Computed values

BaSrMgIn [F-43m]
functional: DFT-PBEsol
elastic constant C44: 24.48 GPa
Hill-averaged Poisson ratio: 0.246
polycrystalline longitudinal sound velocity: 3.197 km s⁻¹
transverse acoustic velocity vT in polycrystalline form: 1.855 km s⁻¹
Debye temperature (elastic): 187.1 K

Ti4AgAl5 [P4/mmm]
functional: EAM (force field)
elastic constant C44: 26.92 GPa
Hill-averaged Poisson ratio: 0.360
polycrystalline longitudinal sound velocity: 4.953 km s⁻¹
transverse acoustic velocity vT in polycrystalline form: 2.319 km s⁻¹
Debye temperature (elastic): 300.2 K

TiAuZn2 [Fm-3m]
functional: DFT-PBEsol
elastic constant C44: 79.37 GPa
Hill-averaged Poisson ratio: 0.355
polycrystalline longitudinal sound velocity: 4.387 km s⁻¹
transverse acoustic velocity vT in polycrystalline form: 2.078 km s⁻¹
Debye temperature (elastic): 283.7 K

CaNiAgGe [P4/nmm]
functional: PET-OMat-S (machine-learned potential)
elastic constant C44: 8.22 GPa
Hill-averaged Poisson ratio: 0.375
polycrystalline longitudinal sound velocity: 3.552 km s⁻¹
transverse acoustic velocity vT in polycrystalline form: 1.590 km s⁻¹
Debye temperature (elastic): 196.3 K